Simulation summary

We ran r2SCAN+rVV10 on monoclinic GdAg3Br6 (C2, monoclinic) (anion: Br) and found that its hydrolysis energy (forming HBr) is -0.20 eV per H₂O.